Simulation summary

TaNi2Ga–Si(111) interface | r²SCAN | interface energy: 0.00 J/m²
CeO2(110)/Cu3TaSe4(110) interface | r2SCAN+rVV10 with HSE06 band edges | valence offset (film less substrate): -1.69 eV | conduction offset (film less substrate): -0.61 eV
monolayer BiOI on Au(100) | r2SCAN+rVV10 with HSE06 band edges (remark: this method failed a lab check: a barrier's change between two contacts, against spectra) | electron barrier: -0.392 eV
R-3c TeO3(10-11) on Fm-3m PbS(100) | r2SCAN+rVV10 with HSE06 band edges (remark: this method missed its lab check) | conduction offset (film less substrate): -0.33 eV